{"formula": "strontium magnesium platinum oxide (Sr3MgPtO6)", "sg": "#167", "xc": "DFT (PBE)", "computed band-gap energy [eV]": 2.6}
{"formula": "CHfSiTa", "sg": "#160", "xc": "DFT (PBEsol)", "computed band-gap energy [eV]": 0.0}
{"formula": "ordered Hf0.5Ti0.5I4", "sg": "#3", "xc": "PBE0", "computed band-gap energy [eV]": 2.5}
{"formula": "Sn2GeC", "sg": "I212121", "case": "+3.6% biaxial strain in the (001) plane", "xc": "DFT (PBEsol)", "computed band-gap energy [eV]": 0.0}
{"formula": "cubic perovskite AlLaO3", "case": "ε_biax = +2% in the (111) plane, all other strains zero", "xc": "HSE03", "computed band-gap energy [eV]": 4.4, "measured": "unstrained AlLaO3 (amorphous): band gap 5.6 eV"}
{"formula": "yttrium scandium gallium nitride (YSc2GaN4)", "sg": "#160", "xc": "DFT (PBE)", "computed band-gap energy [eV]": 0.6}
{"formula": "ordered NiSi0.25Ge0.75", "sg": "#6", "case": "under biaxial strain of +2% in the (100) plane", "xc": "DFT (PBEsol)", "computed band-gap energy [eV]": 0.0}
{"formula": "CdO6Si2Zn", "sg": "#146", "xc": "DFT (PBEsol)", "computed band-gap energy [eV]": 3.0}